Formula & Space group & Method & Mass per unit volume [g cm⁻³] & Mean distance to the closest neighbouring atom [Å] & a-axis lattice constant [Å] & Unit-cell edge length b [Å] & Lattice parameter c [Å] & β angle of the conventional unit cell [°] \\
\hline
ordered Cs0.5K0.5NaSe & #11 & HSE06 & 3.285 & 3.116 & 9.336 & 4.883 & 9.343 & 116.9 \\